Calculated properties

r2SCAN predicts that the (001) face of tetragonal magnesium monosulfide (MgS) (P4₂/mnm, tetragonal) (10.2 Å film) has an electron affinity χ of 2.57 eV.

PBEsol predicts that the (101̄0) face of rhombohedral FrI₂K (R3̄m, rhombohedral) (9.0 Å film) has an electron affinity χ of 2.49 eV.

LDA predicts that the (100) surface of MgPb2SSe2 (Imm2) (4.1 Å film) has an electron affinity χ of 3.29 eV.

vdW-DF2 predicts that an isolated sheet of hexagonal PbSe₂Zn (P6₃mc, hexagonal) (1 layer) (remark: doubtful) has an electron affinity χ of 2.49 eV.

HSE06 gives the (100) surface of TaVO5 (P4/n) (6.8 Å film) an electron affinity χ of 4.64 eV.

HSE06 predicts that the (100) surface of Cd3Hg2S3Se2 (C2) (4.7 Å film) has an electron affinity χ of 3.51 eV.

HISS+SOC gives the (110) face of tetragonal AlGaSb₂ (I4̄2d, tetragonal) (17.4 Å film) an electron affinity χ of 3.90 eV.

HISS gives an isolated sheet of orthorhombic boron monoselenide (BSe) (Fmm2, orthorhombic) (3 layers) an electron affinity χ of 2.67 eV.

HSE06 gives an isolated sheet of monoclinic HfPtSe₆Zr (Cm, monoclinic) (2 layers) an electron affinity χ of 4.54 eV.

HISS gives the (112̄0) face of hexagonal Ba₂CuLiP₂ (P6̄m2, hexagonal) (6.4 Å film) an electron affinity χ of 2.03 eV.

HSE06 gives the (100) face of orthorhombic silver antimony disulfide (AgSbS₂) (Pnma, orthorhombic) (6.2 Å film) an electron affinity χ of 5.12 eV.

HSE06+D3(BJ) predicts that an isolated sheet of trigonal GeI₂La₂ (P3̄m1, trigonal) (1 layer) has an electron affinity χ of 4.42 eV.

PBEsol predicts that the (100) face of monoclinic Cl₄MgTl₂ (C2/m, monoclinic) (11.6 Å film) has an electron affinity χ of 3.09 eV.

r²SCAN+D4 predicts that the (112̄0) face of trigonal Bi₂Hg (P3̄m1, trigonal) (9.0 Å film) has an electron affinity χ of 3.68 eV.

HSE06 gives the (001) face of monoclinic P₂Sr (P2₁/c, monoclinic) (8.9 Å film) (remark: doubtful: the cells may differ in a second way, such as a distortion that only some of them made, so their differences needn't come from the stated change) an electron affinity χ of 2.95 eV.

optPBE-vdW predicts that the (112̄0) face of trigonal C₄SiTiW₂ (P3m1, trigonal) (8.0 Å film) has an electron affinity χ of 4.59 eV.